Relaxed structures from a DFT study of interstitial O in YAl3N4 (Cm)

They can include metastable forms and reference structures, such as a clean host or a free molecule. Learned potentials proposed many of the starting structures, and made any amorphous part.

A periodic cell (Al27N36OY9, charge -2), relaxed in r2SCAN with forces of up to 0.18 eV/Å left:
73
Lattice="0 -9.8123 0 9.1326 0 5.0285 -8.6343 -4.9061 5.0669" pbc="T T T"
N 2.037 -9.79 1.122
N -0.097 -8.054 1.276
N -0.097 -1.721 1.281
N 0.116 -4.886 1.396
Al 1.646 -8.181 1.978
Al 1.647 -1.589 1.978
Al 1.833 -4.885 2.1
Al -1.451 -8.125 2.483
Al -1.377 -4.885 2.492
Al -1.452 -1.646 2.487
N -1.252 -9.791 3.435
N 4.675 -4.887 3.434
N 4.833 -8.118 3.488
N -1.291 -6.512 3.494
N -1.291 -3.259 3.497
N 4.835 -1.656 3.488
N 1.247 -8.186 3.839
N 1.25 -1.585 3.84
N -4.677 -13.083 3.998
N -4.671 -9.792 3.973
N -4.681 -6.5 3.997
N 1.265 -4.884 3.963
N 6.977 -9.794 4.228
Al 0.368 -9.792 4.415
Al 0.376 -6.575 4.411
Al 0.376 -3.196 4.412
Al -5.521 -11.449 4.493
Al -5.521 -8.135 4.492
Al 6.306 -4.887 4.461
Al 6.346 -8.091 4.648
Al 6.346 -1.684 4.65
Y 3.196 -8.158 4.924
Al -5.276 -4.886 4.9
Y 3.199 -1.613 4.924
Y -2.738 -9.793 5.039
Y 3.189 -4.884 5.079
Y -2.694 -6.392 5.244
Y -2.693 -3.383 5.247
O -4.08 -4.889 6.18
N 3.329 -9.791 6.299
N 0.297 -6.757 6.347
N 3.406 -6.564 6.343
N 3.405 -3.205 6.345
N 0.294 -12.83 6.351
N -2.57 -11.418 6.402
N -2.57 -8.169 6.403
N -5.868 -11.45 6.528
N 0.102 -9.792 6.49
N -5.866 -8.133 6.528
N -1.774 -4.891 6.549
N 6.005 -4.885 6.52
N 5.949 -11.456 6.615
N 5.95 -8.126 6.614
Al -0.077 -4.887 6.956
Al -0.84 -11.416 7.103
Al 5.002 -9.79 7.133
Al -0.84 -8.168 7.104
Al 5.036 -6.509 7.2
Al 5.036 -3.262 7.2
Al 1.919 -12.958 7.414
Al 1.882 -9.792 7.449
Al 1.92 -6.624 7.413
Al -4.045 -11.45 7.527
Al -4.045 -8.135 7.528
Al -3.139 -4.886 7.805
N 1.492 -4.885 8.038
N 2.029 -11.402 8.468
N 2.029 -8.181 8.467
N -1.413 -11.394 9.013
N -1.413 -8.19 9.014
Y 0.494 -14.702 10.078
Y 0.504 -11.363 10.058
Y 0.504 -8.219 10.058

A periodic cell (Al54N72OY18, charge -2), relaxed in r2SCAN with forces of up to 0.11 eV/Å left:
145
Lattice="-6.4205 -3.2708 -10.0826 -5.9223 -11.4476 0.0128 -11.8446 6.5415 0.0256" pbc="T T T"
Y -18.331 -9.695 -10.014
Y -18.324 -6.652 -10.011
Y -18.186 3.265 -9.987
O -19.775 -8.165 -9.219
N -12.378 -12.929 -8.784
N -22.137 -8.188 -8.761
N -12.125 -6.521 -8.754
N -18.317 1.464 -8.782
N -12.112 -9.79 -8.745
N -17.502 -8.179 -8.713
N -18.06 -4.959 -8.728
N -12.204 -3.234 -8.749
N -18.119 -1.7 -8.747
N -12.168 0.06 -8.74
N -15.226 -9.899 -8.603
N -9.492 -8.178 -8.638
N -15.223 -6.459 -8.588
N -21.356 -4.935 -8.596
N -9.575 -4.896 -8.627
N -15.428 -3.264 -8.601
N -9.578 -1.631 -8.627
N -15.47 0.013 -8.595
Al -10.665 -13.082 -8.043
Al -10.431 -9.831 -8.011
Al -10.454 -6.545 -8.003
Al -16.355 -4.928 -7.988
Al -10.511 -3.254 -7.994
Al -16.422 -1.637 -8.004
Al -10.461 0.039 -8.002
Al -16.609 1.616 -8.038
Al -15.959 -8.176 -7.927
Al -7.849 -4.942 -7.657
Al -7.841 -1.604 -7.652
Al -13.556 -9.869 -7.611
Al -18.983 -8.175 -7.6
Al -13.555 -6.475 -7.606
Al -19.558 -4.961 -7.632
Al -13.67 -3.237 -7.631
Al -19.586 -1.662 -7.623
Al -13.661 0.046 -7.643
N -13.545 -8.171 -6.68
N -19.467 -3.315 -6.65
N -7.658 -3.275 -6.694
N -13.532 -11.455 -6.58
N -19.321 -6.574 -6.637
N -7.687 -6.58 -6.637
N -13.492 -4.856 -6.626
N -13.536 -1.596 -6.649
N -13.419 1.67 -6.648
N -11.04 -9.823 -6.125
N -11.067 -6.537 -6.132
N -16.92 -4.892 -6.111
N -11.036 -3.25 -6.117
N -17.003 -1.632 -6.132
N -5.15 -1.642 -6.148
N -11.008 -0.003 -6.122
N -17.045 1.612 -6.137
N -16.88 -8.183 -6.05
Al -6.041 -3.275 -5.662
Al -11.926 -11.466 -5.581
Al -11.924 -8.186 -5.615
Al -6.061 -6.552 -5.629
Al -11.918 -4.878 -5.583
Al -17.854 -3.284 -5.61
Al -11.929 -1.613 -5.61
Al -11.864 1.627 -5.568
Al -17.768 -6.531 -5.547
Y -15.046 1.656 -5.168
Y -20.92 -6.557 -5.128
Y -15.066 -1.608 -5.063
Y -9.101 -9.831 -5.045
Y -14.967 -8.193 -4.977
Y -9.16 -6.542 -5.018
Y -15.002 -4.896 -5.032
Y -9.11 -3.268 -5.032
Y -9.11 -0.006 -5.009
N -14.934 3.26 -3.765
N -8.981 -11.5 -3.733
N -9.017 -8.191 -3.705
N -14.911 -6.528 -3.7
N -9.012 -4.9 -3.678
N -14.921 -3.234 -3.728
N -8.997 -1.648 -3.669
N -14.93 0.061 -3.743
N -12.257 -8.188 -3.593
N -18.16 -6.551 -3.562
N -6.352 -6.543 -3.6
N -12.247 -4.892 -3.569
N -18.19 -3.27 -3.594
N -6.343 -3.277 -3.602
N -12.244 -1.609 -3.586
N -6.315 -0.013 -3.576
N -12.231 1.634 -3.564
N -8.976 1.611 -3.65
Al -7.303 -8.19 -2.98
Al -7.301 -4.908 -2.951
Al -13.23 0.022 -2.97
Al -13.228 3.273 -2.99
Al -13.221 -6.539 -2.917
Al -19.113 -4.923 -2.922
Al -13.232 -3.236 -2.937
Al -7.284 -1.645 -2.945
Al -7.267 1.618 -2.927
Al -10.485 -8.179 -2.574
Al -16.369 -6.519 -2.554
Al -10.489 -4.896 -2.554
Al -16.381 -3.279 -2.579
Al -4.55 -3.272 -2.639
Al -10.486 -1.643 -2.563
Al -16.409 0.019 -2.618
Al -4.534 -0.025 -2.62
Al -10.472 1.63 -2.57
N -10.35 -9.837 -1.623
N -10.39 -6.55 -1.585
N -16.301 -4.89 -1.626
N -4.467 -4.901 -1.633
N -10.369 -3.262 -1.565
N -16.29 -1.611 -1.638
N -4.431 -1.65 -1.631
N -10.349 0 -1.578
N -10.348 3.267 -1.615
N -7.896 -8.181 -1.135
N -13.814 -6.598 -1.13
N -7.867 -4.913 -1.086
N -13.809 -3.199 -1.146
N -7.84 -1.637 -1.089
N -13.8 0.025 -1.109
N -1.923 -0.006 -1.108
N -7.835 1.619 -1.065
N -13.829 3.263 -1.136
Al -8.724 -9.832 -0.588
Al -8.763 -6.55 -0.566
Al -2.846 -4.907 -0.618
Al -14.676 -1.637 -0.608
Al -2.806 -1.627 -0.604
Al -8.727 -0.001 -0.557
Al -8.738 3.276 -0.587
Al -8.74 -3.261 -0.547
Al -14.661 -4.9 -0.374
Y -5.97 -8.101 -0.073
Y -11.903 3.173 -0.066
Y -5.94 -4.885 0.009
Y -5.909 -1.61 -0.003
Y -11.874 -0.077 0
Y -5.896 1.694 0.001

A periodic cell (Al27N36OY9, charge +1, atomic moments summing to 0.8 μB), relaxed in r2SCAN with forces of up to 0.26 eV/Å left:
73
Lattice="0 -9.8123 0 9.1326 0 5.0285 -8.6343 -4.9061 5.0669" pbc="T T T"
Y 0.006 -9.785 0.021
N 0.076 -8.119 1.341
N 0.078 -1.647 1.341
N 0.126 -4.884 1.401
Al 1.761 -8.08 2.09
Al 1.835 -4.881 2.121
Al 1.762 -1.684 2.09
Al -1.373 -8.141 2.49
Al -1.357 -4.886 2.517
Al -1.371 -1.631 2.491
N -1.214 -9.792 3.429
N 4.707 -4.881 3.436
N 4.817 -1.623 3.448
N 4.818 -8.136 3.45
N -1.311 -6.53 3.525
N -1.312 -3.241 3.526
N 1.27 -8.142 3.945
N -4.721 -6.536 3.866
N -4.722 -3.234 3.863
N 1.268 -1.624 3.944
N -4.605 -9.793 3.96
N 1.239 -4.885 3.982
Al -5.591 -4.887 4.37
Al -5.533 -11.39 4.464
Al 0.392 -9.79 4.455
Al -5.531 -8.193 4.459
Al 6.385 -8.101 4.532
Al 0.347 -6.53 4.507
Al 6.333 -4.883 4.458
Al 0.348 -3.242 4.506
Al 6.384 -1.665 4.532
Y 3.235 -8.18 4.982
Y 3.182 -4.895 5.047
Y 3.232 -1.619 4.979
Y -2.884 -13.14 5.129
Y -8.617 -11.386 5.064
Y -2.67 -9.791 5.057
Y -8.619 -8.198 5.066
Y -2.879 -6.442 5.129
O -4.638 -4.879 6.226
N 3.356 -9.808 6.348
N -2.558 -11.46 6.383
N -2.559 -8.123 6.384
N 3.392 -6.557 6.351
N -6.167 -4.882 6.355
N -2.158 -4.882 6.382
N 3.392 -3.238 6.358
N 0.209 -13.001 6.522
N -5.816 -11.432 6.532
N 0.094 -9.792 6.489
N 6.034 -8.159 6.503
N -5.816 -8.146 6.533
N 0.207 -6.582 6.522
N 6.039 -4.888 6.491
N 6.035 -1.616 6.504
Al -0.841 -11.436 7.128
Al 5.062 -9.796 7.114
Al -0.842 -8.149 7.128
Al 5.099 -6.532 7.082
Al 5.102 -3.244 7.081
Al -0.537 -4.886 7.16
Al 1.916 -13.014 7.477
Al -4.025 -11.419 7.519
Al 1.864 -9.796 7.458
Al -4.026 -8.157 7.518
Al 1.918 -6.579 7.474
Al -3.423 -4.88 7.731
N 1.916 -4.89 8.386
N 2.008 -11.402 8.479
N 2.006 -8.19 8.476
N -1.451 -14.697 9.005
N -1.396 -11.402 9.007
N -1.396 -8.176 9.007

A periodic cell (Al27N36OY9, charge +2, net moment 2 μB), relaxed in HSE06 with forces of up to 0.16 eV/Å left:
73
Lattice="0 -9.8123 0 9.1326 0 5.0285 -8.6343 -4.9061 5.0669" pbc="T T T"
N 0.001 -8.216 1.25
N 0.003 -4.894 1.247
N 0.134 -1.647 1.327
Al 1.726 -8.204 2.011
Al 1.726 -4.903 2.016
Al 1.836 -1.647 2.062
Al -1.408 -8.171 2.41
Al -1.407 -4.932 2.407
Al -1.385 -1.646 2.383
Al 4.947 -6.552 2.729
N -1.271 -9.826 3.362
N -1.285 -6.551 3.428
N -1.274 -3.277 3.361
N 4.646 -1.646 3.421
N 4.766 -8.212 3.486
N 4.766 -4.892 3.486
N 1.247 -8.163 3.849
N -4.704 -6.552 3.944
N 1.247 -4.945 3.853
N 1.277 -1.648 3.928
N -4.568 -9.823 4.018
N -4.569 -3.284 4.019
N 7.063 -6.555 4.222
Al 0.379 -9.79 4.293
Al 0.378 -3.317 4.292
Al 0.345 -6.555 4.397
Al 6.269 -1.647 4.437
Al -5.526 -8.212 4.48
Al -5.527 -4.894 4.479
Al 6.248 -8.407 4.661
Al 6.247 -4.699 4.661
Al -5.047 -11.46 4.902
Y 3.141 -8.191 4.978
Y -2.792 -6.558 5.014
Y 3.142 -4.918 4.978
Y -8.282 -11.466 5.071
Y 3.19 -11.461 5.074
Y -2.561 -9.822 5.101
Y -2.56 -3.281 5.104
O -3.557 -11.457 6.062
N 0.032 -9.703 6.244
N 0.029 -3.406 6.243
N -6.273 -11.458 6.299
N 3.304 -6.555 6.308
N 3.386 -9.782 6.358
N -2.619 -8.18 6.383
N -2.62 -4.93 6.381
N 3.384 -3.325 6.359
N -5.859 -8.21 6.51
N 5.961 -8.205 6.543
N 0.082 -6.553 6.494
N -5.858 -4.897 6.51
N 5.96 -4.9 6.544
N 5.983 -1.647 6.463
Al -0.026 -11.46 6.897
Al -0.902 -8.141 7.096
Al 4.979 -6.553 7.117
Al -0.902 -4.967 7.097
Al 5.047 -9.841 7.176
Al 5.045 -3.265 7.177
Al 1.908 -9.724 7.401
Al 1.904 -3.378 7.401
Al -4.1 -8.18 7.488
Al 1.87 -6.553 7.467
Al -4.099 -4.925 7.488
N -1.614 -11.457 8.011
N 1.47 -11.456 7.953
N 1.99 -8.198 8.457
N 1.99 -4.906 8.455
N -1.447 -8.161 8.994
N -1.446 -4.946 8.994
Y 0.483 -8.151 10.052
Y 0.486 -4.953 10.051

A periodic cell (Al27N36OY9, charge +1, net moment 1 μB), relaxed in HSE06 with forces of up to 0.30 eV/Å left:
73
Lattice="0 -9.8123 0 9.1326 0 5.0285 -8.6343 -4.9061 5.0669" pbc="T T T"
N -0.014 -8.235 1.266
N -0.017 -4.877 1.266
N 0.127 -1.65 1.332
Al 1.717 -8.185 1.995
Al 1.716 -4.922 1.993
Al 1.838 -1.647 2.058
Al -1.417 -8.188 2.426
Al -1.419 -4.925 2.427
Al -1.387 -1.65 2.394
N -1.273 -9.84 3.391
N -1.277 -6.557 3.433
N -1.275 -3.273 3.391
N 4.655 -1.648 3.415
N 4.767 -8.22 3.477
N 4.765 -4.886 3.479
N 1.25 -8.159 3.846
N 1.25 -4.944 3.846
N -4.701 -6.552 3.942
N 1.285 -1.646 3.923
N -4.569 -9.816 4.012
N -4.565 -3.288 4.016
N 7.07 -6.552 4.241
Al 0.386 -9.787 4.31
Al 0.387 -3.317 4.308
Al 0.352 -6.552 4.403
Al 6.278 -1.646 4.435
Al -5.526 -8.211 4.476
Al -5.524 -4.892 4.477
Al 6.282 -8.315 4.642
Al 6.28 -4.789 4.643
Al -5.091 -11.459 4.894
Y 3.159 -8.187 4.963
Y -2.783 -6.552 5.014
Y 3.158 -4.918 4.967
Y -2.573 -13.074 5.132
Y -8.4 -11.461 5.06
Y 3.197 -11.459 5.067
Y -2.581 -9.839 5.124
O -3.635 -11.456 6.049
N -6.336 -11.459 6.258
N 0.073 -9.695 6.259
N 3.309 -6.554 6.306
N 0.073 -3.41 6.258
N 3.385 -9.782 6.353
N -2.611 -8.178 6.38
N -2.611 -4.927 6.381
N 3.386 -3.323 6.355
N -5.859 -8.21 6.504
N 0.086 -6.552 6.497
N -5.859 -4.896 6.505
N 5.986 -1.647 6.468
N 5.963 -8.204 6.556
N 5.961 -4.9 6.557
Al -0.053 -11.458 6.949
Al -0.891 -8.148 7.099
Al 4.988 -6.552 7.112
Al -0.89 -4.958 7.1
Al 5.048 -9.834 7.172
Al 5.048 -3.271 7.174
Al 1.898 -9.73 7.392
Al 1.897 -3.379 7.392
Al -4.092 -8.192 7.497
Al 1.875 -6.555 7.464
Al -4.092 -4.917 7.496
Al -3.56 -11.458 7.805
N -1.66 -11.457 7.9
N 1.479 -11.461 7.973
N 1.994 -8.199 8.452
N 1.996 -4.91 8.451
N -1.446 -8.17 8.991
N -1.445 -4.933 8.991
Y 0.483 -8.156 10.049
Y 0.483 -4.956 10.048

A periodic cell (Al27N36OY9, charge +2), relaxed in HSE06 with forces of up to 0.11 eV/Å left:
73
Lattice="0 -9.8123 0 9.1326 0 5.0285 -8.6343 -4.9061 5.0669" pbc="T T T"
N 0.007 -8.209 1.252
N 0.005 -4.903 1.254
N 0.134 -1.649 1.325
Al 1.733 -8.196 2.013
Al 1.733 -4.91 2.012
Al 1.834 -1.647 2.065
Al -1.403 -8.169 2.41
Al -1.405 -4.937 2.413
Al -1.386 -1.647 2.381
N -1.272 -9.828 3.357
N -1.29 -6.554 3.432
N -1.273 -3.276 3.357
N 4.641 -1.647 3.426
N 4.772 -8.208 3.482
N 4.769 -4.897 3.484
N 1.234 -4.943 3.85
N 1.235 -8.16 3.851
N -4.71 -6.552 3.943
N 1.268 -1.647 3.932
N -4.575 -9.82 4.017
N -4.575 -3.283 4.018
N 7.214 -6.549 4.184
Al 0.373 -9.789 4.295
Al 0.371 -3.316 4.296
Al 0.336 -6.552 4.403
Al 6.259 -1.647 4.444
Al -5.533 -8.211 4.485
Al -5.531 -4.894 4.485
Al 6.215 -8.413 4.671
Al 6.213 -4.695 4.673
Al -5.041 -11.459 4.914
Y 3.14 -8.181 4.962
Y -2.795 -6.552 5.016
Y 3.139 -4.927 4.964
Y -8.244 -11.46 5.056
Y 3.183 -11.459 5.076
Y -2.566 -9.813 5.09
Y -2.564 -3.299 5.091
O -3.54 -11.461 6.039
N 0.015 -9.697 6.249
N -6.246 -11.459 6.323
N 3.299 -6.555 6.31
N 0.017 -3.409 6.251
N 3.388 -3.338 6.349
N 3.387 -9.769 6.35
N -2.625 -8.178 6.386
N -2.625 -4.932 6.387
N -5.86 -8.208 6.516
N 5.964 -8.2 6.545
N 0.079 -6.554 6.502
N -5.862 -4.898 6.515
N 5.961 -4.903 6.548
N 5.977 -1.646 6.466
Al -0.039 -11.459 6.909
Al -0.909 -8.138 7.098
Al 4.975 -6.552 7.116
Al -0.908 -4.969 7.097
Al 5.043 -9.84 7.177
Al 5.043 -3.264 7.178
Al 1.91 -9.723 7.399
Al 1.911 -3.384 7.398
Al -4.103 -8.183 7.492
Al 1.867 -6.554 7.472
Al -4.104 -4.925 7.492
Al -3.618 -11.457 7.785
N 1.484 -11.46 7.926
N -1.632 -11.456 7.997
N 1.985 -8.201 8.46
N 1.987 -4.906 8.46
N -1.461 -8.167 9.001
N -1.459 -4.939 8.999
Y 0.476 -8.162 10.054
Y 0.477 -4.951 10.053

A periodic cell (Al27N36OY9, charge +2), relaxed in HSE06 with forces of up to 0.18 eV/Å left:
73
Lattice="0 -9.8123 0 9.1326 0 5.0285 -8.6343 -4.9061 5.0669" pbc="T T T"
N 0.004 -8.216 1.256
N 0.005 -4.896 1.254
N 0.133 -1.648 1.326
Al 1.73 -8.2 2.014
Al 1.731 -4.906 2.015
Al 1.834 -1.647 2.063
Al -1.407 -8.174 2.412
Al -1.407 -4.933 2.41
Al -1.387 -1.648 2.382
N -1.273 -9.83 3.36
N -1.285 -6.553 3.427
N -1.273 -3.277 3.361
N 4.646 -1.646 3.42
N 4.769 -8.208 3.48
N 4.764 -4.895 3.484
N 1.242 -8.162 3.852
N -4.706 -6.551 3.942
N 1.24 -4.944 3.853
N 1.273 -1.646 3.929
N -4.569 -9.821 4.018
N -4.569 -3.285 4.02
N 7.156 -6.545 4.201
Al 0.374 -9.79 4.296
Al 0.375 -3.315 4.295
Al 0.341 -6.554 4.403
Al 6.266 -1.647 4.437
Al -5.528 -8.211 4.481
Al -5.53 -4.893 4.481
Al 6.233 -8.408 4.661
Al 6.228 -4.699 4.665
Al -5.042 -11.46 4.907
Y 3.143 -8.19 4.971
Y -2.789 -6.561 5.012
Y 3.141 -4.917 4.974
Y -8.261 -11.466 5.07
Y 3.189 -11.461 5.07
Y -2.56 -9.818 5.1
Y -2.558 -3.283 5.103
O -3.549 -11.457 6.049
N 0.017 -9.701 6.248
N 0.019 -3.407 6.247
N -6.257 -11.458 6.312
N 3.303 -6.555 6.308
N 3.387 -9.78 6.356
N -2.625 -8.177 6.386
N -2.624 -4.933 6.382
N 3.386 -3.326 6.357
N -5.861 -8.208 6.51
N 5.963 -8.201 6.54
N 0.081 -6.554 6.499
N -5.861 -4.898 6.512
N 5.96 -4.901 6.545
N 5.981 -1.646 6.461
Al -0.035 -11.461 6.904
Al -0.907 -8.139 7.097
Al 4.979 -6.552 7.115
Al -0.906 -4.969 7.095
Al 5.047 -9.842 7.177
Al 5.046 -3.263 7.178
Al 1.908 -9.728 7.401
Al 1.908 -3.38 7.401
Al -4.106 -8.182 7.49
Al 1.87 -6.556 7.468
Al -4.103 -4.925 7.488
Al -3.656 -11.455 7.786
N 1.472 -11.46 7.944
N -1.64 -11.453 8.006
N 1.988 -8.202 8.457
N 1.988 -4.908 8.455
N -1.456 -8.166 8.996
N -1.454 -4.94 8.994
Y 0.48 -8.157 10.055
Y 0.483 -4.95 10.054

A periodic cell (Al27N36OY9, charge +2, net moment 2 μB), relaxed in DD-RSH-CAM:
73
Lattice="0 -9.8123 0 9.1326 0 5.0285 -8.6343 -4.9061 5.0669" pbc="T T T"
N -0.002 -8.217 1.252
N -0.003 -4.891 1.253
N 0.133 -1.648 1.324
Al 1.721 -8.205 2.011
Al 1.72 -4.902 2.011
Al 1.831 -1.647 2.063
Al -1.409 -8.178 2.412
Al -1.41 -4.928 2.413
Al -1.38 -1.647 2.384
N -1.27 -9.83 3.367
N -1.282 -6.553 3.422
N -1.27 -3.275 3.367
N 4.654 -1.647 3.418
N 4.77 -8.208 3.483
N 4.769 -4.898 3.484
N 1.245 -8.161 3.849
N 1.246 -4.944 3.849
N -4.7 -6.552 3.943
N 1.274 -1.647 3.927
N -4.569 -9.824 4.021
N -4.567 -3.281 4.022
N 7.053 -6.555 4.216
Al 0.377 -9.789 4.296
Al 0.377 -3.317 4.297
Al 0.344 -6.552 4.389
Al 6.27 -1.646 4.435
Al -5.524 -8.211 4.48
Al -5.523 -4.893 4.48
Al 6.245 -8.408 4.658
Al 6.245 -4.698 4.658
Al -5.044 -11.459 4.916
Y 3.145 -8.191 4.974
Y -2.783 -6.553 5.01
Y 3.146 -4.917 4.976
Y -8.282 -11.459 5.077
Y 3.192 -11.459 5.063
Y -2.565 -9.823 5.102
Y -2.562 -3.285 5.105
O -3.562 -11.459 6.059
N 0.03 -9.705 6.244
N 0.03 -3.399 6.246
N -6.282 -11.459 6.297
N 3.304 -6.555 6.308
N 3.385 -9.786 6.357
N -2.62 -8.18 6.38
N -2.621 -4.929 6.381
N 3.386 -3.321 6.356
N -5.861 -8.209 6.514
N 5.96 -8.207 6.542
N 0.08 -6.553 6.501
N -5.861 -4.898 6.514
N 5.958 -4.897 6.542
N 5.984 -1.646 6.469
Al -0.028 -11.458 6.901
Al -0.906 -8.141 7.092
Al 4.976 -6.553 7.115
Al -0.905 -4.965 7.091
Al 5.043 -9.843 7.175
Al 5.044 -3.262 7.177
Al 1.915 -9.731 7.407
Al 1.916 -3.376 7.406
Al -4.096 -8.183 7.489
Al 1.875 -6.554 7.469
Al -4.096 -4.924 7.489
Al -3.678 -11.459 7.786
N -1.614 -11.457 8.012
N 1.464 -11.459 7.954
N 1.996 -8.201 8.457
N 1.997 -4.906 8.457
N -1.448 -8.16 8.992
N -1.447 -4.945 8.992
Y 0.485 -8.154 10.049
Y 0.485 -4.955 10.049

A periodic cell (Al27N36OY9, charge +1, net moment 1 μB), relaxed in DD-RSH-CAM with forces of up to 0.35 eV/Å left:
73
Lattice="0 -9.8123 0 9.1326 0 5.0285 -8.6343 -4.9061 5.0669" pbc="T T T"
N -0.013 -8.236 1.266
N -0.015 -4.875 1.266
N 0.125 -1.649 1.327
Al 1.713 -8.184 1.997
Al 1.712 -4.921 1.996
Al 1.832 -1.647 2.057
Al -1.415 -8.19 2.423
Al -1.417 -4.923 2.424
Al -1.382 -1.65 2.395
N -1.27 -9.839 3.393
N -1.275 -6.556 3.429
N -1.271 -3.273 3.393
N 4.66 -1.648 3.419
N 4.771 -8.216 3.474
N 4.769 -4.891 3.476
N 1.25 -8.16 3.849
N 1.251 -4.943 3.848
N -4.697 -6.552 3.941
N 1.284 -1.646 3.922
N -4.572 -9.819 4.016
N -4.569 -3.285 4.019
N 7.065 -6.552 4.239
Al 0.384 -9.788 4.313
Al 0.385 -3.316 4.311
Al 0.351 -6.552 4.397
Al 6.281 -1.646 4.435
Al -5.528 -8.21 4.473
Al -5.526 -4.893 4.474
Al 6.282 -8.311 4.639
Al 6.28 -4.792 4.64
Al -5.084 -11.459 4.914
Y 3.161 -8.187 4.964
Y -2.78 -6.553 5.013
Y 3.161 -4.918 4.966
Y -2.58 -13.078 5.124
Y -8.407 -11.46 5.063
Y 3.195 -11.46 5.065
Y -2.586 -9.836 5.117
O -3.627 -11.456 6.048
N -6.34 -11.459 6.261
N 0.071 -9.701 6.261
N 3.31 -6.554 6.305
N 0.07 -3.405 6.261
N 3.383 -9.783 6.352
N -2.611 -8.179 6.378
N -2.611 -4.927 6.378
N 3.382 -3.322 6.354
N -5.859 -8.209 6.507
N 0.081 -6.552 6.502
N -5.859 -4.896 6.507
N 5.985 -1.647 6.475
N 5.962 -8.207 6.556
N 5.96 -4.897 6.556
Al -0.05 -11.459 6.952
Al -0.894 -8.15 7.098
Al 4.986 -6.552 7.11
Al -0.894 -4.957 7.098
Al 5.043 -9.835 7.173
Al 5.042 -3.271 7.175
Al 1.902 -9.735 7.395
Al 1.9 -3.374 7.394
Al -4.085 -8.191 7.498
Al 1.879 -6.555 7.463
Al -4.085 -4.918 7.498
Al -3.554 -11.458 7.795
N -1.659 -11.457 7.9
N 1.471 -11.461 7.974
N 1.997 -8.2 8.45
N 1.998 -4.908 8.45
N -1.446 -8.171 8.992
N -1.445 -4.933 8.992
Y 0.483 -8.157 10.047
Y 0.484 -4.955 10.046

A periodic cell (Al27N36OY9, charge +2), relaxed in DD-RSH-CAM with forces of up to 0.14 eV/Å left:
73
Lattice="0 -9.8123 0 9.1326 0 5.0285 -8.6343 -4.9061 5.0669" pbc="T T T"
N 0.006 -8.212 1.253
N 0.004 -4.9 1.255
N 0.131 -1.649 1.321
Al 1.727 -8.197 2.013
Al 1.727 -4.909 2.011
Al 1.828 -1.647 2.064
Al -1.401 -8.173 2.41
Al -1.403 -4.933 2.413
Al -1.381 -1.647 2.383
N -1.272 -9.828 3.362
N -1.288 -6.554 3.428
N -1.272 -3.276 3.362
N 4.646 -1.648 3.424
N 4.774 -8.206 3.482
N 4.772 -4.9 3.484
N 1.237 -8.16 3.851
N -4.707 -6.552 3.943
N 1.237 -4.942 3.85
N 1.266 -1.646 3.93
N -4.576 -9.822 4.018
N -4.575 -3.281 4.019
N 7.214 -6.55 4.176
Al 0.371 -9.788 4.297
Al 0.37 -3.317 4.298
Al 0.338 -6.551 4.393
Al 6.26 -1.647 4.442
Al -5.532 -8.211 4.484
Al -5.529 -4.893 4.484
Al 6.211 -8.418 4.669
Al 6.21 -4.689 4.671
Al -5.036 -11.458 4.928
Y 3.142 -8.182 4.963
Y -2.791 -6.552 5.013
Y 3.141 -4.926 4.965
Y -8.249 -11.46 5.063
Y 3.183 -11.459 5.069
Y -2.571 -9.814 5.09
Y -2.569 -3.298 5.091
O -3.544 -11.461 6.042
N 0.012 -9.7 6.249
N -6.253 -11.459 6.32
N 3.386 -9.774 6.349
N 3.299 -6.555 6.31
N 0.014 -3.405 6.251
N 3.387 -3.333 6.348
N -2.626 -8.18 6.382
N -2.626 -4.93 6.384
N -5.862 -8.208 6.52
N 5.963 -8.203 6.544
N 0.077 -6.554 6.507
N -5.863 -4.898 6.519
N 5.961 -4.901 6.546
N 5.978 -1.646 6.472
Al -0.037 -11.458 6.912
Al -0.913 -8.138 7.095
Al 4.973 -6.552 7.116
Al -0.912 -4.969 7.093
Al 5.038 -9.842 7.176
Al 5.039 -3.262 7.177
Al 1.916 -9.728 7.402
Al 1.918 -3.379 7.402
Al -4.099 -8.183 7.491
Al 1.872 -6.554 7.473
Al -4.1 -4.925 7.491
Al -3.61 -11.457 7.781
N 1.479 -11.46 7.931
N -1.629 -11.456 8
N 1.991 -8.203 8.46
N 1.992 -4.904 8.46
N -1.461 -8.165 9.001
N -1.46 -4.94 9
Y 0.477 -8.163 10.052
Y 0.477 -4.95 10.051
